Calculated properties

Crystal, Space group, Theory, Interband contribution to ε_2 at 0.5 eV, Interband contribution to ε_2 at 0.75 eV, Interband contribution to ε_2 at 1 eV, Interband contribution to ε_2 at 1.25 eV, Interband contribution to ε_2 at 1.5 eV, Interband contribution to ε_2 at 2 eV
orthorhombic Y4Pt3Au, Pmm2, DFT-r2SCAN, 43, 44, 29, 26, 16, 8.8